DFT results

- orthorhombic diindium trioxide (space group Fdd2, No. 43): PBE+D3(BJ) ρ_calc 7.382 g cm⁻³, mean nearest-neighbour (NN) spacing 2.127 Å, a-axis lattice constant 10.41 Å, unit-cell parameter b 15.04 Å, length of lattice vector c 3.191 Å, mean distance between the indium site and the 3 closest atoms 2.157 Å [measured: In2O3 (cubic, Ia-3): density 7.18 g/cm³ (298 K)]
- Pb2SnTiS6 (space group Amm2): PET-OMat-S (machine-learned potential) heat of formation -0.6 eV atom⁻¹
- orthorhombic TlGaPAs (space group P2221, No. 17): PBEsol atomic volume 25 Å3/atom
- monoclinic SbPO5 (space group C2/c, No. 15), sheared by +2.4% between the [010] and [100] axes: LDA computed smallest valence-to-conduction band gap at the same k-point 2.997 eV